DFT results

Cd5BeS2Te4 [P3m1, No. 156] was studied in TASK, where its average electron effective mass equals 0.20 m_e.
Within DFT-r2SCAN, BaNiTe2O8 [R-3] is found to have a ΔH_f of -1.41 eV per atom.
Within PET-OMat-S+D3(BJ) (machine-learned potential), wurtzite ZnTe [P6_3mc, No. 186] is found to have a Voigt–Reuss–Hill shear modulus of 20.46 GPa, a Hill Young's modulus E_H of 53.94 GPa, a c11 of 78.59 GPa, a c12 of 41.09 GPa, a c13 of 26.39 GPa and a c33 of 100.3 GPa. Experiment gives ZnTe (F-43m) a shear modulus of 23 GPa (polycrystal, 298 K). Experiment gives ZnTe (zincblende, F-43m) a Young's modulus of 64 GPa (isotropic polycrystal average).
Within OFR2, 3R-Ta2CS2 [R-3m, No. 166] (+2% isotropic strain within the (0001) plane) is found to have an electronic density of states near the Fermi level (within about 0.2 eV) of 0.286 states/eV per atom.
Sr3Mg2P4 [C2/m] (+2% biaxial strain in the (100) plane, other dimensions held) was studied in DFT-r2SCAN, where its average nearest-neighbor distance ⟨d_NN⟩ equals 2.689 Å, its shortest Sr–X distance (X in the first shell) equals 3.073 Å and its first-shell Sr bond distance (max.) equals 3.691 Å.
Within optB88-vdW, Co3CrS4 [P-43m, No. 215] (+1% isotropic strain within the (001) plane) is found to have an average volume per atom of 17.1 A^3/atom.
PtSnS2Se2 [Pm, No. 6] was studied in evGW0@PBEsol, where its calculated band gap equals 1.01 eV.
In2YRbBr6 [R3, No. 146] was studied in DD-r2SCANH, where its calculated minimum vertical band gap equals 5.358 eV.
Within revM06, NaLa2TaO6 [P21/c] is found to have a calculated minimum vertical band gap of 7.947 eV.
Within DFT-PBEsol, CoPtFeMn [Imm2, No. 44] (-3.6% strain applied along the [100] axis) is found to have a first-shell Co bond distance (max.) of 2.656 Å and a mean strain normal to the load axis of 1.384 %.
Pb2Ca [R-3m, No. 166] was studied in DFT-r2SCAN, where its c13 equals 21.48 GPa, its c33 equals 61.66 GPa, its c44 equals 25.00 GPa, its ν_VRH equals 0.238, its aggregate compressional wave velocity V_P equals 2.886 km s⁻¹ and its v_t (polycrystal) equals 1.692 km s⁻¹.
Within DFT-r2SCAN, BiIn4Au2 [I4mm, No. 107] is found to have an average volume per atom of 24.1 A^3/atom.
La4Fe4AlGa [C2] was studied in HSEsol (remark: doubtful), where its average volume per atom equals 22.6 A^3/atom.
Within DFT-r2SCAN, Ag5Si [Amm2, No. 38] (+2% strain applied along the [100] axis) is found to have an electronic density of states near the Fermi level (within about 0.2 eV) of 0.292 states/eV per atom, an energy difference ΔE with respect to the unstrained lattice of 1.483 meV atom⁻¹ and a uniaxial stress σ (positive in tension) of 1.518 GPa.
Within DFT-PBEsol, SeO2Br2 [P4/mmm, No. 123] is found to have an electronic density of states near the Fermi level (within about 0.2 eV) of 0.690 states/eV per atom.
AlIn4P4As [R3m, No. 160] (-2% isotropic strain within the (11-20) plane) was studied in DFT-HSE06, where its cell length a equals 4.090 Å, its lattice parameter c equals 49.75 Å, its mass density equals 4.656 g/cm³, its average nearest-neighbor distance ⟨d_NN⟩ equals 2.474 Å, its shortest In–X distance (X in the first shell) equals 2.513 Å and its first-shell In bond distance (max.) equals 2.594 Å.
Tl2Hf5N3 [R-3m, No. 166] was studied in DFT-PBEsol, where its average volume per atom equals 15.5 A^3/atom.
Within DFT-HSE06, Mg7S2Se2Te3 [R3m, No. 160] (-2.25% biaxial strain parallel to (11-20), zero out-of-plane strain) is found to have a calculated band gap of 2.39 eV.
Within DFT-r2SCAN, SnSc2N [P6_3/mmc, No. 194] is found to have a calculated band gap of 0.00 eV.
C22H15Br2O6P [P1, No. 1] was studied in DD-RSH-CAM, where its calculated minimum vertical band gap equals 6.017 eV.
Within DFT-r2SCAN, SnS2O8 [C2/m, No. 12] is found to have an average electron effective mass of 0.76 m_e.
Within MACE-MPA-0 (machine-learned potential), TiTa2VN4 [P3m1, No. 156] is found to have a c44 of 105.9 GPa, a ν_VRH of 0.307, an aggregate compressional wave velocity V_P of 7.066 km s⁻¹, a v_t (polycrystal) of 3.732 km s⁻¹ and a Debye characteristic temperature from elastic data of 574.4 K.
YCrPd6 [P4/mmm] was studied in DFT-HSE06 (remark: not the ground state; doubtful: it includes the strain energy of another functional's geometry), where its ΔH_f equals -0.62 eV per atom.
Within DFT-PBEsol, Zr3Ca4O10 [I4/mmm, No. 139] (under 4 GPa) is found to have an average volume per atom of 13.6 A^3/atom.